DFT results

Sr2Ca3Zn2 [P-1] by r2SCAN+rVV10 => density of states within about 0.4 eV of the Fermi level 1.070 states/eV per atom
Ti2TaMoS8 [Imm2], neutral Ta_Ti center, 24-atom supercell by HSE06+D3(BJ) => density of states within about 0.4 eV of the Fermi level 0.366 states/eV per atom
Nb3V2N5 [P-6m2], neutral Vac_Nb center (site 1 of 2), 40-atom supercell by optB88-vdW => density of states within about 0.4 eV of the Fermi level 0.289 states/eV per atom
hexagonal Ni3In, Fe_Ni center, 1 of 18 replaced by r²SCAN => density of states within about 0.4 eV of the Fermi level 0.805 states/eV per atom, spin polarisation near the Fermi level -36.06 %, net spin moment of the cell 6.895 μB, largest spin moment on one atom 3.115 μB
AlB2-type TiB2, Ir_Ti center, 1 of 8 replaced by r²SCAN => density of states within about 0.4 eV of the Fermi level 0.228 states/eV per atom
CrPd4Au4 [I4/mmm], neutral Cr-on-Pd antisite, 27-atom cell by GGA-PBEsol (remark: not the ground state) => density of states within about 0.4 eV of the Fermi level 0.802 states/eV per atom, spin polarisation near the Fermi level 50.12 %, net spin moment of the cell 14.32 μB, largest spin moment on one atom 3.339 μB
MgScCu2Ga2 [P-3m1] by GGA-PBEsol => density of states within about 0.4 eV of the Fermi level 0.423 states/eV per atom
Mg4NiCu [P4/mcc], Li_Mg center, 12.5% Li doping by rev-vdW-DF2 => density of states within about 0.4 eV of the Fermi level 0.390 states/eV per atom
BaFe4Sb12 [Im-3], neutral Sb_Fe center, 34-atom supercell by TM => density of states within about 0.4 eV of the Fermi level 0.364 states/eV per atom, spin polarisation near the Fermi level -9.28 %, net spin moment of the cell 0.817 μB, largest spin moment on one atom 0.228 μB
CaMn7O12 [Im-3], neutral V_Mn center (6-fold site), 40-atom supercell by GGA-PBEsol (remark: not the ground state) => density of states within about 0.4 eV of the Fermi level 0.217 states/eV per atom, spin polarisation near the Fermi level 43.63 %, net spin moment of the cell 46.99 μB, largest spin moment on one atom 3.289 μB
SrAuAl4Ge2 [R-3m] by BLYP => density of states within about 0.4 eV of the Fermi level 0.197 states/eV per atom
Hf2ZrCr2N5 [R-3m], neutral Cr vacancy, 40-atom cell by r²SCAN => density of states within about 0.4 eV of the Fermi level 0.308 states/eV per atom, spin polarisation near the Fermi level -4.40 %, net spin moment of the cell 15.69 μB, largest spin moment on one atom 2.713 μB
moncheite (PtTe2), Hf_Pt center, 1 of 9 replaced by GGA-PBEsol => density of states within about 0.4 eV of the Fermi level 0.385 states/eV per atom
Y6AsSb5 [C2/m], neutral V_Sb center (site 1 of 3), 36-atom supercell by mTASK => density of states within about 0.4 eV of the Fermi level 0.128 states/eV per atom
Ni7SiAl8 [I4/mmm], pair in the close arrangement by HSE03 => density of states within about 0.4 eV of the Fermi level 0.237 states/eV per atom
Ti2CuAl3 [P3m1], Pb_Al center (site 2 of 3), 16.7% Pb doping by GGA-PBEsol => density of states within about 0.4 eV of the Fermi level 0.784 states/eV per atom